Computed values

formula & space group & functional & formation energy per atom [eV atom⁻¹] \\
\hline
K$_2$LiFeH$_6$ & Fm$\bar{3}$m, No. 225 & DFT-r2SCAN & -0.20 \\